1. F on Si(111): VASP (PBE) ΔE of the grafting reaction -0.843 eV per site
2. C-face 3C-SiC(111) with a mixed termination of 1/3 CN, 1/3 NC and 1/3 P under +3% strain: our DFT code (LDA) ΔE of the grafting reaction 0.198 eV per site, ionisation energy 10.1 eV, electron affinity 8.95 eV